Calculated properties

formula  space group  theory  g(E_F) [per eV per atom]
Ca2NiPd4Ge3  #115  r²SCAN  0.62
η-Mo3Fe3N  Fd-3m  r²SCAN  0.78
Y3RuBi  #11  r²SCAN+rVV10  0.56
Ti5NbO12  #12  r²SCAN+U  0.29